First-principles data

CeTiGeH (P4/nmm) by DFT-PBE => net magnetic moment 0.01 μB/atom
Mn3Fe2Se6 (C2) by DFT-r2SCAN => net magnetic moment 0.00 μB/atom
Rb3MoI3Br3 (R3c) by r2SCAN+rVV10 => net magnetic moment 0.00 μB/atom
SrEu(CO3)2 (Pm) by r2SCAN+rVV10 (remark: the magnetic order is undecided) => net magnetic moment 0.70 μB/atom
CuS2Cl6 (P-1) by r2SCAN+rVV10 => net magnetic moment 0.00 μB/atom
LiMn2F5 (I41/amd) by r2SCAN+U => net magnetic moment 0.00 μB/atom
CaRuRhP2 (P4/nmm) by DFT-r2SCAN (remark: the magnetic order is undecided) => net magnetic moment 0.08 μB/atom
tripotassium orthovanadate (I-42m) by DFT-r2SCAN => net magnetic moment 0.00 μB/atom
As2SeS2 (Cmc21) by r2SCAN+rVV10 => net magnetic moment 0.00 μB/atom
rhombohedral BiFeO3 (R3c) by r2SCAN+U+rVV10 => net magnetic moment 0.00 μB/atom; vs experimental value: BiFeO3 (perovskite): saturation moment per atom 0.01 μB (in a saturating field, 5 K, weak ferromagnetism of canted antiferromagnet, epitaxial film, SQUID magnetometry)
CsAlTiO4 (F-43m) by DFT-PBEsol => net magnetic moment 0.00 μB/atom
rubidium auride (Fm-3m) by DFT-PBE => net magnetic moment 0.00 μB/atom